[PBEsol] orthorhombic Sn2GeC in I2_12_12_1: V/N = 21 Å³/atom